First-principles data

Compound & Space group & System & Functional & Remark & Result \\
\hline
TiVCN & P4/mmm, tetragonal & +2% uniaxial strain parallel to [001] & DFT-PBEsol & - & electronic density of states near the Fermi level (within about 0.2 eV) 0.541 states/eV per atom; average Fermi velocity 4.805 10⁵ m/s; uniaxial stress (tension positive) 12.18 GPa \\
olivine LiMnAsO4 & - & +1% uniaxial strain parallel to [001] & DFT-PBE & not the ground state & lattice parameter a 10.79 angstrom; lattice parameter b 6.214 angstrom; lattice constant c 5.024 angstrom; crystal density 3.959 g/cm3; mean NN distance 1.846 angstrom; minimum first-shell distance around As 1.702 angstrom \\
CsFeS2 & Immm, orthorhombic & biaxially strained by -3% in the (001) plane & DFT-PBE & - & maximum local spin moment 2.663 μ_B; E(ε) − E(0) 7.618 meV per atom; average in-plane stress (tensile positive) -1.509 GPa \\
Cd4HgTe5 & I-4, tetragonal & biaxially strained by +2% in the (001) plane & PET-OMAD-S+D3(BJ) (machine-learned potential) & - & E(ε) − E(0) 2.662 meV per atom; average in-plane stress (tensile positive) 0.648 GPa \\